Ni9S8 (space group Fm-3m) by r2SCAN => mean interband ε2 from 800 to 2500 nm 25
SrZn5 (space group Cmcm) by r2SCAN => mean interband ε2 from 800 to 2500 nm 33
ErRhSn (space group P-62m) by r2SCAN => mean interband ε2 from 800 to 2500 nm 21
Ta2NbC2 (space group C2/c) by r2SCAN => mean interband ε2 from 800 to 2500 nm 24
Pd5AuZn4 (space group P4/mmm) by r2SCAN => mean interband ε2 from 800 to 2500 nm 20
La6RuRh2Ir (space group R3) by r2SCAN => mean interband ε2 from 800 to 2500 nm 28
Sr3Ca (space group Pm-3m) by r2SCAN => mean interband ε2 from 800 to 2500 nm 24
Mn2AlO6 (space group P-31m) by r²SCAN+U => mean interband ε2 from 800 to 2500 nm 6.1
Nb2Pt3 (space group Immm) by r2SCAN => mean interband ε2 from 800 to 2500 nm 33
Ca2Mg2In2N (space group I41/amd) by r2SCAN => mean interband ε2 from 800 to 2500 nm 12
Pd4PtSb2 (space group P4/mmm) by r2SCAN => mean interband ε2 from 800 to 2500 nm 25
La8As4P3S (space group R-3m) by r²SCAN+rVV10 => mean interband ε2 from 800 to 2500 nm 1.7
Sc4MnGa3 (space group R-3m) by r2SCAN => mean interband ε2 from 800 to 2500 nm 20
ordered Pt3In0.75Al0.25 (space group P4/mmm) by r2SCAN => mean interband ε2 from 800 to 2500 nm 26
Mg4Pt2Ag3 (space group C2/m) by r2SCAN => mean interband ε2 from 800 to 2500 nm 41
Fe2Si (space group P4/mmm) by r2SCAN => mean interband ε2 from 800 to 2500 nm 28